Computed values

According to PBE+D3(BJ), Hg₇S₂Se₅ (space group R3m) (remark: doubtful: it includes the strain energy of another functional's geometry) has an E_form of -0.15 eV per atom.
According to SevenNet-l3i5 (machine-learned potential), CaZnO₂ (space group P4̄m2) has an E_form of -2.07 eV per atom.
At the DFT-PBEsol level, gamma-CuBr (space group F4̄3m) shows an E_form of -0.34 eV per atom. Experiment gives it a formation enthalpy of -104.6 kJ/mol (298 K).
According to DFT-PBE, La₂Co₂AlAs (space group P4mm) has an E_form of -0.60 eV per atom.
According to vdW-DF2, TaReS₂Se₂ (space group P3m1) (remark: doubtful: it includes the strain energy of another functional's geometry) has an E_form of -0.46 eV per atom.
At the DFT (LDA) level, HfCl₃ (space group P6₃/mcm) (remark: doubtful: it includes the strain energy of another functional's geometry) shows an E_form of -1.92 eV per atom. As measured, HfCl3 (phase not stated) has a formation enthalpy of -195 kcal/mol (298 K).
At the DFT-PBE level, Cd₆SiGeO₂ (space group Imm2) shows an E_form of -0.14 eV per atom.
According to r2SCAN+rVV10, Ag2CoSb (space group Fm-3m) (remark: not the ground state; doubtful: it includes the strain energy of another functional's geometry) has an E_form of 0.39 eV per atom.
At the SevenNet-l3i5 (machine-learned potential) level, Ge₇Si (space group Amm2) shows an E_form of 0.00 eV per atom.
According to WC, Cu3PS4 (space group Pc) (remark: doubtful: it includes the strain energy of another functional's geometry) has an E_form of -0.19 eV per atom.
At the SCAN level, SnWO₅ (space group Pmn2₁) (remark: doubtful: it includes the strain energy of another functional's geometry) shows an E_form of -1.94 eV per atom.
At the MACE-MPA-0 (machine-learned potential) level, Cd₃CuO₄ (space group C2/m) shows an E_form of -0.94 eV per atom.
At the SCAN level, Ga₃B₃As₂Sb₄ (space group Cm) (remark: doubtful: it includes the strain energy of another functional's geometry) shows an E_form of 0.14 eV per atom.
According to DFT-PBEsol, cubic LaGaO₃ has an E_form of -2.76 eV per atom.
According to MACE-MPA-0 (machine-learned potential), ZrHfN₂ (space group R3̄m) has an E_form of -1.79 eV per atom.
According to DFT-PBE, Sr2ZrVO6 (space group P4/mmm) has an E_form of -2.95 eV per atom.
According to DFT-PBE, CdZn₂O₃ (space group I4̄m2) has an E_form of -1.27 eV per atom.
At the PBEsol+D3(BJ) level, Mg₂SnSiO₆ (space group R3) shows an E_form of -2.55 eV per atom.
At the DFT-PBEsol level, MoWCo₄ (space group F4̄3m) shows an E_form of -0.02 eV per atom.
According to PW91, NbMoCo (space group Ima2) (remark: doubtful: it includes the strain energy of another functional's geometry) has an E_form of -0.09 eV per atom.
At the DFT-PBEsol level, Ti₂Si₃C₅ (space group R3m) shows an E_form of -0.16 eV per atom.
According to PET-OMat-S (machine-learned potential), Ni2Sn (space group P63/mmc) has an E_form of -0.16 eV per atom.
According to PBE+D3(BJ), Al3AsSb2 (space group Imm2) (remark: doubtful: it includes the strain energy of another functional's geometry) has an E_form of -0.17 eV per atom.
According to DFT-PBEsol, Co₂Si (space group P6₃/mmc) (remark: doubtful: it includes the strain energy of another functional's geometry) has an E_form of -0.47 eV per atom. Measurements on Co2Si (Pnma) find a formation enthalpy of -27.6 kcal/mol (298 K, listed as formation energy).
According to DFT-PBE, TiV₂NbO₈ (space group C2/m) has an E_form of -2.57 eV per atom.
According to PBE+D3(BJ), Sn₂VTe₃S₂Se (space group P3m1) has an E_form of -0.31 eV per atom.
At the PET-MAD-S 1.6 (machine-learned potential) level, AgAuCuIn (space group P3m1) shows an E_form of 0.09 eV per atom.
According to DFT-PBE, InSc2N3 (space group Immm) (remark: doubtful: it includes the strain energy of another functional's geometry) has an E_form of -1.13 eV per atom.
At the r2SCAN+rVV10 level, WMo₃Te₈ (space group Imm2) (remark: doubtful: it includes the strain energy of another functional's geometry) shows an E_form of -0.25 eV per atom.
According to PBE+D3, Hg₂Ga₂Se₃Te (space group P3m1) (remark: doubtful: it includes the strain energy of another functional's geometry) has an E_form of -0.13 eV per atom.
At the DFT-PBE level, Sr3FeWO7 (space group I4mm) shows an E_form of -2.39 eV per atom.
According to DFT (r2SCAN), C14 Laves phase TaCo₂ (remark: doubtful: it includes the strain energy of another functional's geometry) has an E_form of -0.06 eV per atom.